Computed values

[r2SCAN+rVV10] (001)-oriented SnF₄ surface, ligand transfer F* + SiCl4 → Cl* + SiFCl3, which hands Cl to a top Sn atom (originally bonded to 6 F), 1.65 nm² cell: length of the Cl–Sn bond formed in the reaction, in the product geometry = 2.27 Å